{"compound": "Ba4OCl6", "space_group": "P63mc", "method": "r2SCAN+rVV10", "average self-force constant of Ba [N/m]": 88, "average self-force constant of O [N/m]": 101, "average self-force constant of Cl [N/m]": 44}
{"compound": "RhF3", "space_group": "R-3c", "system": "at 600 K", "method": "DFT (r2SCAN)", "lattice thermal conductivity along the a axis [W m-1 K-1]": 9.6, "κph ∥ b [W m-1 K-1]": 9.6, "lattice part of the thermal conductivity along c [W m-1 K-1]": 15}
{"compound": "γ-MoC", "system": "at 600 K", "method": "DFT (r2SCAN)", "phonon frequency below which 50% of the heat is carried [cm^-1]": 181, "phonon frequency below which 90% of the heat is carried [cm^-1]": 255}
{"compound": "Ca3SeO6", "space_group": "R-3", "method": "DFT (r2SCAN)", "frequency of the highest phonon mode [cm^-1]": 708, "centroid of the phonon DOS [cm^-1]": 368, "Debye temperature θD from the average phonon frequency [K]": 706, "width of the widest forbidden frequency range between phonon bands [cm^-1]": 50, "energy of zero-point lattice vibrations [meV atom⁻¹]": 68.4, "constant-volume specific heat (Cv, 298 K) [J/(g K)]": 0.641}
{"compound": "tantalum nitride TaN", "space_group": "I4₁md", "system": "at 600 K", "method": "DFT (r2SCAN)", "median vg of heat-carrying phonons along the κ_max direction [km/s]": 1.9, "median lifetime of the phonons responsible for heat conduction along the easiest heat-flow direction [ps]": 72}
{"compound": "Ba₂FeSbO₆", "space_group": "Fm3̄m", "system": "at 600 K", "method": "r2SCAN+U", "phonon thermal conductivity (κph) [W m-1 K-1]": 3.6, "isotopically pure lattice thermal conductivity [W m-1 K-1]": 3.6, "phonon thermal conductivity for a grain size of 100 nm [W m-1 K-1]": 2.8, "lattice thermal diffusivity αL [mm²/s]": 1.2, "volumetric heat capacity at constant volume [MJ/(m³ K)]": 2.94, "mode-heat-capacity-weighted average anharmonic linewidth as a percentage of frequency": 4.6}
{"compound": "Li7TaO6", "space_group": "R3", "method": "DFT (r2SCAN)", "square root of the 1D mean-square displacement of Li at 0 K [pm]": 7.9, "square root of the 1D mean-square displacement of Li at room temperature [pm]": 10.4, "square root of the 1D mean-square displacement of O at 0 K [pm]": 5.5, "square root of the 1D mean-square displacement of O at room temperature [pm]": 7.8, "square root of the 1D mean-square displacement of Ta at 0 K [pm]": 2.8, "square root of the 1D mean-square displacement of Ta at room temperature [pm]": 5.9}
{"compound": "ZnSeO4", "space_group": "Pnma", "method": "DFT (r2SCAN)", "remark": "has imaginary modes; without LO-TO splitting", "highest phonon wavenumber at q = 0 (without LO–TO splitting) [cm^-1]": 917}
{"compound": "CdBr2", "space_group": "P63mc", "measured": "CdBr2 (R-3m): refractive index 1.866 (at 589 nm, least principal value)", "method": "r2SCAN and r2SCAN+rVV10", "refractive index n⊥ for polarisation normal to c": 2.014, "nc": 1.858}
{"compound": "BaB2S4", "space_group": "P21/c", "system": "at 600 K", "method": "DFT (r2SCAN)", "frequency below which phonons contribute 50% of κL in 100 nm grains [cm^-1]": 51, "frequency below which phonons contribute 90% of κL in 100 nm grains [cm^-1]": 314}
{"compound": "CdAl4Sb4S", "space_group": "R3m", "method": "r2SCAN+rVV10", "energy above the ground-state hull [meV atom⁻¹]": 16, "atomisation energy per atom [eV/atom]": 3.42, "density [g/cc]": 4.33, "SOC-corrected formation energy [eV/atom]": -0.362}
{"compound": "SnSO₄", "space_group": "P1̄", "method": "r2SCAN+rVV10", "frequency of the highest phonon mode [cm^-1]": 1230, "maximum ωLO(Γ) [cm^-1]": 1230, "centroid of the phonon DOS [cm^-1]": 454, "Debye temperature θD from the average phonon frequency [K]": 870, "width of the widest forbidden frequency range between phonon bands [cm^-1]": 319, "energy of zero-point lattice vibrations [meV atom⁻¹]": 84.3}